When the point defect Li_Zn in zinc indium gallium oxide (ZnInGaO4) (R3m, rhombohedral) (ordered structure, -1 charge state) is calculated with r²SCAN + T-matrix (remark: not checked against measurements; the defect's scattering is probably a little low; a charged defect's resonance can depend on the cell's size; the real, disordered material conducts heat much less well), the lowest-lying phonon scattering resonance frequency, phase-shift derived, sharp or broad is 4.9 THz.
When the point defect Y_C in 4H-SiC (polytype 4H, site C(k), defect charge +2, unpaired electrons: 1, Y off-site after relaxation) is calculated with PBEsol (partly with r²SCAN force constants) + T-matrix (remark: not checked against measurements; the defect's scattering is probably a little low; a charged defect's resonance can depend on the cell's size; leaves out scattering by the defect's spin or reorientation; from a small supercell, whose images affect the defect strongly), the lowest-lying phonon scattering resonance frequency, phase-shift derived, sharp or broad is 2.6 THz.